Simulation summary

At the DFT-HSE06 level, As1 Bi3 Sb4 Se6 Te6 (Pm) (remark: doubtful: it includes the strain energy of another functional's geometry) shows a mixing energy relative to Bi₂Sb₂Se₃Te₃ and As₂Sb₂Se₃Te₃ in the Cm structure of 8.327 meV atom⁻¹.